DFT results

| Formula | Symmetry | System | Theory | Remark | Result |
|---|---|---|---|---|---|
| CH$_3$C/W(110) | - | cell cross-section 1.14 nm^2 | r2SCAN+rVV10//rev-vdW-DF2 | the surface itself rearranges; a forced packing, past saturation | mean energy of formation per adsorbate from CH$_4$(g) and H$_2$(g) at 14.1 per nm² 2.83 eV |
| zinc blende ZnO with Mg on 25% of the cation sites | - | stress-free, one quasi-random Zn36Mg12O48 cell | HSE06 on r2SCAN+rVV10 geometries | not checked against measurements | E$_{VBM}$ − E$_{VBM}$(wurtzite), aligned at the anions -0.09 eV; conduction band edge position relative to the wurtzite conduction band edge, aligned at the anions -0.07 eV |
| the reaction CH3CHCH2* → CH3CCH2* + H* on Mo/N-terminated β-Mo2N(001) | - | - | harmonic transition-state theory on RPBE//rev-vdW-DF2 | - | log10 of the forward rate constant in s⁻¹ at 200 °C 8.7; log10 of the forward rate constant in s⁻¹ at 300 °C 9.5; log10 of the forward rate constant in s⁻¹ at 400 °C 10.0; log10 of the backward rate constant in site⁻¹ s⁻¹ at 300 °C and unit coverages 7.6; log₁₀ of the surface reaction probability per collision from the gas phase at 300 °C -6.9 |
| a free-standing (111) film of 4 cation layers cut from polar orthorhombic (Pca21) HfO2 | - | polar axis c, with 1 × (OH⁻ added on the positive face and H⁺ added on the negative face) per 45 Å² cell | PBEsol on r2SCAN+rVV10 geometries | not checked against measurements | surface energy (mean of both faces, relative to the crystal and free H2O at 0 K) 1.00 J m⁻²; energy with respect to the bulk monoclinic (P21/c) phase and isolated H$_2$O at 0 K 409.9 meV per cation; bulk energy difference ΔE, parent phase minus monoclinic (P21/c) phase 60.0 meV per cation; reaction energy ΔE per +/− charge pair deposited on the surfaces of the adsorbate-free slab, with H$_2$O as reactant (negative if downhill) -2.172 eV |
| pristine α-Al$_2$O$_3$(0001) | - | ligand transfer O* + MoF6 → O-MoF5* + F*, which hands F to a top Al atom (originally bonded to 3 O), 1.37 nm^2 surface supercell | HSE06-D3(BJ)//r2SCAN+rVV10 | not checked against measurements; other bonds change too | backward reaction barrier 2.10 eV |
| a shorted capacitor of polar (Pca21) Hf0.5Zr0.5O2 (111) between Ru(0001) electrodes | - | 6 cation planes thick, ordered alloy, hcp Ru strained to fit the film, abrupt single-domain model, polarization counted from cubic fluorite, with 1 O added for each outermost cation at its top interface, polarized toward the top interface, at the interface that the polarization points away from | r2SCAN+rVV10 | not checked against measurements | film–electrode spacing, measured from the outermost cations to the first electrode plane 2.90 Å; buckling of the interfacial electrode plane 0.17 Å; net charge of the nearer electrode half by Bader partitioning, normalised to interface area 1.48 e/nm²; average net Bader charge of the outermost O in the film -1.24 e; furthest extent of the film's oxygen beyond its last cation layer towards the electrode 1.00 Å |
| amorphous SiO$_2$ film surface with an areal OH density of 4.1/nm² | - | reaction O-H* + WF6 → O-WF5* + HF, simulation cell cross-section 1.45 nm² | optB88-vdW//r2SCAN+rVV10 | r2SCAN+rVV10 missed its lab check on barriers; one patch of a glass that a learned potential made; the slab has a lower form | surface reaction barrier starting from the adsorbed state 0.76 eV; TS energy relative to separated reactants 0.11 eV |
| LaIrIn$_2$ | Cmcm | DFT-r2SCAN optimised structure, a$_0$ < c$_0$ < b$_0$ | PBEsol | - | Sharvin conductance per unit area through the (001) plane 0.433 ×10¹⁵ S/m²; Sharvin conductance per unit area through the (100) plane 0.392 ×10¹⁵ S/m²; Sharvin conductance per unit area through the (010) plane 0.371 ×10¹⁵ S/m²; Sharvin conductance per unit area through the (110) plane 0.398 ×10¹⁵ S/m²; Sharvin conductance per unit area through the (101) plane 0.411 ×10¹⁵ S/m²; Sharvin conductance per unit area through the (011) plane 0.436 ×10¹⁵ S/m² |